First-principles data

[RPBE on rescaled rev-vdW-DF2 geometries] near-surface outward diffusion of atomic O in the Sc-terminated ScSi(010) slab, axes c < a < b, 1.7 O atoms/nm², from its most stable site 2.15 to 4.3 Å deep to that up to 2.15 Å deep (remark: not checked against measurements; run without spin, though it may be magnetic): overall activation barrier E_a (not ZPE-corrected) = 1.04 eV
[r²SCAN] HfZrO₄ (Pc, No. 7), C–N defect pair (CO–NO), polar orthorhombic phase, Hf and Zr in alternate (001) planes, charge -1, at a 4-fold site of O and a 3-fold site of O, C1 symmetry, atom: the defect's C, with 1 N, 4 Zr, 2 Hf and 3 O as neighbours: Einstein frequency along the stiffest axis (all other atoms fixed) = 727 cm^-1, second-highest vibrational wavenumber from the single-atom partial Hessian (all other atoms frozen) = 565 cm^-1, ν̃_E (softest axis, all other atoms fixed) = 451 cm^-1
[r²SCAN] InAl3P4 (P-43m), Mn on Al's site, an ordered alloy: d_min(Mn–P), q = +1 = 2.34 angstrom, Mn dopant offset from the lattice site at q = +1 = 0.01 angstrom, d_min(Mn–P), q = 0 = 2.39 angstrom, Mn dopant offset from the lattice site at q = 0 = 0.00 angstrom, d_min(Mn–P), q = -1 = 2.44 angstrom, Mn dopant offset from the lattice site at q = -1 = 0.00 angstrom
[HISS] H at an interstitial site near the interface between (001)-oriented bixbyite In₂O₃ and an amorphous Al₂O₃ overlayer, 2.3 Å into the bixbyite In2O3 from interface 1, bonded to 1 O at charge +1, bonded to 2 In at charge -1, Fermi level at the VBM of bixbyite In2O3, against H2 molecules (remark: one site in one model; not checked against measurements): ΔE_f, charge state +1 = -3.43 eV, ΔE_f, charge state 0 = 2.69 eV
[LAK on r2SCAN geometries] amorphous In-Ga-Zn oxide (In:Ga:Zn = 1:3:6), Ga atom (bonded to 5 O; 3.13 Å from the defect) at interstitial H (charge -1; as H on metal; nearest metals Zn at 1.7 Å, Zn at 1.8 Å, Zn at 1.9 Å, Zn at 2.4 Å and Ga at 3.1 Å) (remark: such values missed their lab check; a learned potential made the glass; usually not the lowest form at this charge; includes a lasting rearrangement of the glass): NQCC C_Q for Ga-71 = 13.7 MHz
[optB88-vdW//rev-vdW-DF2] Al(C2H5)2(dmap) adsorbed on Al-terminated NiAl(100), dmap: 1-dimethylamino-2-propoxide (remark: the same calculation in rev-vdW-DF2 missed its lab check): E_ad (negative = bound) = -2.42 eV, reaction energy of formation from solid aluminum and the gases CH₄, H₂O, NH₃ and H₂ = 3.04 eV
[r2SCAN molecular dynamics] Si₀.₅Ge₀.₅(100)-2×1:H (one per dimer atom) after H→F exchange at 6.5 per nm², recoil ejection of Si from the surface, kick along the outward normal to the Si atom and not to its ligands, which has 3 Si-F and 1 Si-Ge bonds to the surface or its ligands and lies 0.98 Å below the highest atom, 1.22 nm² cell at 0 K, one trajectory after a recoil of 5.487 eV, the departing fragment being the kicked atoms with any ligands that hung on them, less any that have broken away: sphere-projected magnetic moment of the leaving fragment at 29.43 fs = 0.34 μB, sphere-projected magnetic moment of the leaving fragment at 58.85 fs = 0.32 μB
[r²SCAN] amorphous oxide of In and Zn in the atomic ratio 1:5, 10 non-hydroxyl O atoms (those within 4 Å of the defect) at interstitial H (charge +1; as a hydroxyl; nearest metals Zn at 2.4 Å, Zn at 2.4 Å, Zn at 2.5 Å, Zn at 2.6 Å and Zn at 2.7 Å) (remark: not checked against measurements; a learned potential made the glass; includes a lasting rearrangement of the glass; without the cell's charged background, about 0.2 eV higher per unit of positive charge): average defect-induced change in the initial-state O 1s binding energy of the same atoms = -0.09 eV
[harmonic transition-state theory on r2SCAN+rVV10//rev-vdW-DF2] the reaction Mo(CO)6* → Mo(CO)5* + CO* on Mo(321) precovered with 10.8 H per nm², 1.67 nm² cell (remark: the same calculation in rev-vdW-DF2 missed its lab check on clean surfaces' barriers; the saddle has no imaginary mode on a rigid slab; may be too fast, as any rise to the separated fragments isn't counted): base-10 logarithm of the reaction probability per incident gas molecule at 300 °C, if not blocked by the layer = 0.0
[HSE06 on r2SCAN geometries] Si (Fd-3m), interstitial Be at the 90° Shockley partial, Burgers vector 1/6⟨112⟩, line along ⟨110⟩, glide plane (111), core structure: glide set, with the single-period reconstruction, one defect per 15.4 Å of line (remark: not checked against measurements): thermodynamically stable defect charge state at the core, midgap Fermi level = 0.00 e, thermodynamically stable defect charge state in bulk, midgap Fermi level = 1 e, charge transition level ε(+2/+1) at the dislocation core, relative to the bulk VBM = 0.26 eV, charge transition level ε(+1/0) at the dislocation core, relative to the bulk VBM = 0.30 eV, (+2/+1) transition level above the bulk valence band maximum for the defect in bulk material = 0.42 eV, (+1/0) transition level above the bulk valence band maximum for the defect in bulk material = 0.89 eV
[PBEsol on rescaled r2SCAN geometries] an extra O atom in amorphous Pd80Si20, in one cell, at the highest saddle of the easiest endless path, with nearby atoms Si 1.73, Si 1.96, Pd 2.24, Pd 2.26, Pd 2.32 Å away, without zero-point energy (remark: not checked against measurements; for H in metallic glasses such barriers are mostly above the measured ones; a learned potential made the glass): activation energy for permeation per atom relative to triplet O₂ gas = 0.33 eV, energy barrier to diffusion E_diff = 1.04 eV
[TASK on r2SCAN geometries] MgZnO2 (Pmc21) with Cl on 6.25% of the O sites (2.6×10²¹ cm⁻³), ordered alloy, periodic array of neutral dopants, site beside 2 Mg and 2 Zn, at the undoped r2SCAN lattice, site symmetry m, no spin-orbit coupling (remark: the same calculation in HSE06 missed its lab check; another form is close in energy, and other methods may prefer it): calculated E_g(doped) − E_g(undoped), taken between host-like band edges = 0.032 eV
[PBEsol ΔSCF on r2SCAN+rVV10 geometries] dehydrated a-SiO₂ (strained, exposed Si sites, 1.4 free OH nm⁻²), O atom (bonded to C; one of 2 alike) of intact adsorbed CoCp(CO)2, at a coverage of 0.69/nm² (remark: its lab check passed, but had no case like this; one small patch, and a learned potential made the glass; the surface is metastable, as it has a lower form; at best metastable, as a reacted form is lower): O 1s BE (vs. E_vac of the adsorbate-free surface, one-point calibration to experiment) = 540.05 eV, oxygen 1s core-electron binding energy shift (ΔCEBE) from the same level in the substrate = 1.88 eV
[r2SCAN + one-dimensional multiphonon theory with HSE06 coupling] hexagonal La₂O₃ (P3̄m1, No. 164), Bi on the La site (BiLa), total magnetic moment 0 μB for q = 0 and 1 μB for q = -1, metastable configuration at q = 0 (remark: one charge is never the lowest (negative U); from an extrapolated curve; other routes probably dominate; such values missed their lab check badly, and real capture can be far faster): electron capture cross section by direct multiphonon emission at 300 K for the defect in charge state 0 = 2e-17 cm²
[LAK on r2SCAN geometries] amorphous oxide of Ga and Zn in the atomic ratio 1:1, O atom (bonded to 3 Zn; to 4 Zn without the defect; 3.74 Å from the defect) at an O vacancy holding one H (charge +1; as H on metal; the missing O was bonded to 2 Ga and 2 Zn; nearest metals Ga at 1.8 Å, Ga at 2.1 Å, Zn at 2.4 Å, Zn at 2.4 Å and Zn at 3.5 Å) (remark: such values missed their lab check; a learned potential made the glass; the sign means little, as η is near 1): ¹⁷O quadrupolar coupling constant C_Q = 4.11 MHz
[ωB97X-D3(BJ)] gaseous CrCp(NH2)⁺, quartet, cation of: amido(cyclopentadienyl)chromium: zero-point energy correction = 3.014 eV
[rev-vdW-DF2] hydroxylated α-Al₂O₃(11̄02) with terminal and bridging OH densities of 4.1 and 4.1 nm⁻², band of the O-H stretch of OH bonded to Al (4 modes per cell) at the reacting site before the step O-H* + HfCl4 → O-HfCl3* + HCl, cell covering 1.2 square nanometres (remark: such values missed their lab check in r2SCAN+rVV10): harmonic vibrational frequency (intensity-weighted average) = 3731 cm^-1
[r2SCAN+rVV10 with HSE06 band edges] cubic Mg₃CdTe₄ (P4̄3m, No. 215), Pd on the Cd site (PdCd), ordered alloy: maximum stable charge state, q_max = 1 e, lowest stable charge state = -2 e
[ωB97M-V//ωB97X-D3(BJ)] gas-phase dissociative electron attachment e⁻ + Pt(CO)3(CNMe) → Pt(CO)3⁻ + CNMe, CNMe: methyl isocyanide (remark: not checked against measurements): thermodynamic threshold (T = 0 K) = -0.34 eV
[RPBE//rev-vdW-DF2] N₂H₄* → NH₂NH* + H* on Ir(211) already carrying 9.1 × 10¹⁴ NH/cm², 1.09 nm² of surface per periodic cell (remark: the layer rearranges into a higher form than its reference, and a lower one may exist; any barrier to entering the layer is left out): energy of the activated complex relative to the reactant in the gas phase = 1.03 eV
[r2SCAN+rVV10] F on S's site beside a vacancy of S across the layer in free-standing monolayer 2H-WS₂ (remark: the same atoms are lower as another defect; such values missed their lab check): transition level ε(1+/0) measured from the VBM = 0.76 eV, transition level ε(1+/0) measured down from the CBM = 1.21 eV, (+1/0) charge transition level relative to the vacuum level = -5.19 eV, transition level ε(0/1-) measured from the VBM = 1.86 eV, transition level ε(0/1-) measured down from the CBM = 0.12 eV, (0/-1) charge transition level relative to the vacuum level = -4.10 eV
[PBEsol on r2SCAN geometries] TiSi2 (Fddd), Mg migration by the interstitial mechanism, axes a < b < c (remark: not checked against measurements): energy barrier for migration parallel to [101] = 0.59 eV, E_int − E_min, with E_int for the true interstitial and E_min for the lowest-energy form, on a host site = 0.50 eV
[CCSD(T)//ωB97X-D3(BJ)] gas-phase protolysis of SiF(CH₃)₂(N(CH₃)₂) with HF to SiF₂(CH₃)(N(CH₃)₂) + CH₄ (remark: the same calculation in ωB97M-V missed its lab check on activation energies): enthalpic barrier at 298 K from infinitely separated reactants along the singlet reaction path = 130.7 kJ mol⁻¹
[r2SCAN+rVV10] SnF4(001), reaction Sn* + 4 F* + 3 HNMe2(g) → Sn vacancy + SnF(NMe2)3(g) + 3 HF(g) at a top Sn atom (originally bonded to 6 F), 1.65 nm² cell (remark: this method missed its lab check on which materials etch): overall reaction energy, normalised to the number of atoms removed = 6.14 eV